{"compound": "a-InGaZnO4 (low density, 5.53 g/cc)", "system": "O atom (neighbours Ga at 2.00 Å (which has 5 O), In at 2.11 Å (4 O), Zn at 2.14 Å (4 O), In at 2.26 Å (5 O); 2.76 Å from the defect) at an O vacancy (charge +2; the missing O was bonded to 2 In, 1 Ga and 1 Zn; nearest metals Ga at 2.0 Å, Zn at 2.0 Å, In at 2.2 Å, In at 2.7 Å and In at 2.8 Å), 1 eV broadening, energy scale calibrated to ZnO's measured peak", "method": "r²SCAN with a full core hole", "remark": "such values missed their lab check; a learned potential made the glass", "O K-edge XANES peak energy (peak 5 of 5) [eV]": 542.4}